First-principles data

We ran GGA-PBEsol on La_Si in beta-carborundum (q = -1) (remark: from a small supercell, whose images affect the defect strongly) and found that its distance from La to C (the 4 nearest C) is 2.27 Å and its stretching force constant between La and C (the 4 nearest C) is 10.7 eV/Å².